Computed values

Crystal  Space group  System  Method  Result
Mg4Mo2O9  P-3c1  -  DFT-HSE06  calculated smallest direct band-gap energy E_g,dir 1.53 eV; calculated fundamental gap including spin–orbit effects 1.46 eV; ρ_calc 4.61 g/cm^3
ScInS3  Cmc2_1  -  DFT-HSE06  net spin moment 0.00 μB/atom
YNb3O9  P21/m  -  DD-r²SCANH with spin-orbit coupling  DD-r²SCANH direct–fundamental gap difference E_g,dir − E_g 0.06 eV
RbIF4  I4/mcm  -  the Bethe-Salpeter equation (on r²SCAN's bands)  E_b^BSE (lowest singlet exciton) 3.179 eV; exciton singlet–triplet splitting 867.2 meV; lowest bright exciton oscillator strength for optimally polarised light 1.1 per nm³; total oscillator strength density of the lowest-lying bright exciton 0.73 per nm³; splitting between the lowest singlet and the first non-dark singlet 2083 meV; energy separation from S_1 to the first bright excitonic state 2083 meV
(20-21)-oriented Nb2MnFe3 surface  P6_3/mmc  -  DFT-r2SCAN  surface energy per unit area 2.58 J/m2
(110)-oriented MnCoAl2 surface  P4/mmm  -  DFT-r2SCAN  work function 4.72 eV
(100)-oriented Hf2Zn surface  I4/mmm  -  DFT-r2SCAN  work function 3.66 eV
Y4ZrN5  I4/mmm  -  DFT-r2SCAN  calculated VBM–CBM gap 0.00 eV
ordered MgTe0.5Se0.5  P-4m2  -  Boltzmann equation in r²SCAN  proportion of κ_L due to wave-like phonon tunnelling at room temperature (Boltzmann equation, r2SCAN) 0.26 %; r2SCAN Boltzmann-transport lattice thermal conductivity anisotropy (highest/lowest direction) at room temperature 1.23; lowest directional κ_L at room temperature (r2SCAN, phonon BTE) 12.74 W/m-K; average relative linewidth ⟨Γ/ω⟩ at room temperature from the r2SCAN phonon Boltzmann equation 0.69 %; κ_l,avg at room temperature (r²SCAN) 14.7 W/m-K
NaAu2Ga  Pnma  (201) surface  DFT-r2SCAN  surface energy per unit area 0.62 J/m2
Ga4Bi3As  P-43m  -  Meep, on r²SCAN+rVV10  ER of the wire-grid polarizer (WGP) at 193 nm 10.9 dB; wire-grid transmission for the passed polarisation at 193 nm 29 %
Cu3AsO4  I-42m  -  DFT-r2SCAN  cell volume per atom 12.0 Å^3/atom
TiSn4O10  P-1  -  Meep, on r²SCAN with the gap of HSE06  flat-lens zone efficiency η under 633 nm illumination 29.5 %
Ba4VN4  P-1  -  DFT-HSE06  calculated VBM–CBM gap 0.42 eV
ordered Mg0.75Zn0.25O  Pm-3m  -  DFT-r2SCAN  κ_L along a at room temperature (BTE, r2SCAN) 22.95 W/m-K; κ_lat,b (300 K, BTE, r2SCAN) 22.95 W/m-K; lattice thermal conductivity along the c axis at room temperature (BTE, r2SCAN) 22.95 W/m-K; phonon mean free path at which the normalized cumulative κ_L reaches 0.5 (BTE with r2SCAN, T = 300 K) 144.8 nm; directionally averaged lattice thermal conductivity κ_l at room temperature for a monoisotopic composition (Peierls–Boltzmann equation, r2SCAN) 23.83 W/m-K; four-phonon scattering fraction for heat-carrying modes at room temperature from the Boltzmann transport equation with r2SCAN 9.1 %
SrIn2As2  P2/m  -  DFT-r2SCAN  ρ_calc 5.48 g/cm^3; E_hull (compound itself excluded from the hull) 15 meV atom⁻¹; atomization energy per atom 3.25 eV/atom
La5Bi2O12  C2/m  -  DFT-r2SCAN  cell volume per atom 16.7 Å^3/atom
TbScGe  I4/mmm  -  DFT-r2SCAN  modulus of elasticity in shear 53 GPa; modulus of elasticity 129 GPa
(10-11)-oriented beta-molybdenum diboride surface  R-3m  -  r²SCAN+rVV10  surface energy per unit area 3.20 J/m2
cubic Laves phase LuAl2  Fd-3m  -  DFT-r2SCAN  cell volume per atom 19.0 Å^3/atom
indium tellurate  P321  -  DFT-r2SCAN  optical dielectric constant calculated with r2SCAN 4.01
HfBi2  Pnnm  -  r²SCAN+rVV10  cell volume per atom 26.4 Å^3/atom
(01-12)-oriented ScGaO3 surface  R-3  -  DFT-r2SCAN  surface energy per unit area 1.34 J/m2
(210)-oriented ordered In0.75Ga0.25Sb surface  P-43m  -  r²SCAN+rVV10  surface energy per unit area 0.70 J/m2